When trigonal S (P3221, no. 154) is calculated with PET-OMat-S (machine-learned potential) (remark: without LO-TO splitting), the highest zone-center phonon is 487 cm-1. Measurements on S (orthorhombic (rhombic), Fddd) find a highest zone-centre phonon of 477 cm⁻¹ (100 K, Raman-active Ag internal mode, Raman scattering).
We ran PBEsol on trigonal ordered Ge0.125Si0.875C (P3m1, no. 156) and found that its electron effective mass is 0.35 m_e.